Stillinger-Weber (force field) predicts that tetragonal Cd4ZnS4Te [I-4m2] has a mean atomic volume of 25.3 Å3/atom.